Calculated properties

- transition structure for gas-phase silyl-group transfer between TaI₅ and Si₂Cl₆ to form Ta(SiCl₃)I₄ and SiCl₃I, singlet-state reaction: ωB97X-D3(BJ) length of the developing silicon–iodine bond 2.47 Å, MBO of the forming Si–I bond 0.98
- protonolysis reaction Si(OCH₃)₄(g) + HI(g) → SiI(OCH₃)₃(g) + CH₃OH(g): ωB97X-D3(BJ) length of the new silicon–iodine bond in the first reaction product 2.44 Å, Si–I Mayer bond order in the first product (new bond) 1.07, q_Hirshfeld(Si) in product 1 0.48 e, new H–O bond length in the second product 0.96 Å, Mayer bond order (MBO) of the newly formed H–O bond in the second product 0.98
- reactant adduct in the vapor-phase ligand-exchange step CuI + SiH(CH₃)₃ → CuH + SiI(CH₃)₃, spin singlet: ωB97X-D3(BJ) d(Si–I) for the bond formed by the reaction 4.65 Å, MBO of the Si–I bond that forms in the reaction 0.00